Simulation summary

r2SCAN with semicore states gives an In atom (bonded to 6 O at 2.11 to 2.27 Å) in amorphous In-Zn-O with In:Zn = 5:1 (defect-free, quenched sample 7) (remark: such values missed their lab check, which had only other elements; a learned potential made the glass) a quadrupole coupling C_Q of ¹¹⁵In of 136 MHz.

HSE06 on r2SCAN geometries gives an In atom (bonded to 6 O; 3.64 Å from the defect) at an O vacancy with one H 3.9 Å away (charge -1; as H on metal; the missing O was bonded to 1 In, 2 Ga and 1 Zn; the metals nearest to the vacant site are Zn at 1.5 Å, Ga at 1.8 Å, Ga at 2.1 Å, Zn at 2.6 Å and In at 3.6 Å) in a-InGaZnO (In:Ga:Zn = 2:3:1) (remark: such values missed their lab check, which had only other elements; a learned potential made the glass; metals trap two of the electrons, and in HSE06 such forms are almost never as stable as charge +1) a quadrupole coupling C_Q of ¹¹⁵In of -172 MHz.

DFT (r2SCAN) predicts that an In atom (bonded to 5 O; to 6 O without the defect; 1.98 Å from the defect) at an O vacancy (charge 0; the missing O was bonded to 3 In and 1 Ga; nearest metals In at 1.7 Å, In at 2.0 Å, In at 2.4 Å, Ga at 2.4 Å and Ga at 3.4 Å) in amorphous In-Ga-O with In:Ga = 1:1 (remark: such values missed their lab check, which had only other elements; a learned potential made the glass) has a quadrupole coupling C_Q of ¹¹⁵In of -173 MHz and a field-gradient asymmetry η of 0.63.

LAK on r2SCAN geometries predicts that an In atom (bonded to 5 O at 2.10 to 2.23 Å) in amorphous In-Ga-O with In:Ga = 3:1 (defect-free, quenched sample 7) (remark: such values missed their lab check, which had only other elements; a learned potential made the glass) has a quadrupole coupling C_Q of ¹¹⁵In of 183 MHz.